DFT results

MS-PBEl predicts that a neutral Sr interstitial (Sr(i)) in Rh4 Sb3 Sr2 Y1 (space group P-4m2) (relative to the pure elements, supercell of 30 atoms) (remark: doubtful: it includes the strain energy of another functional's geometry) has an energy of formation of 3.7 eV.
HSE predicts that the (111) Ga3 Mg1 surface (space group Pm-3m) (11.9 Å thick) has a calculated E_gap of 0.0 eV.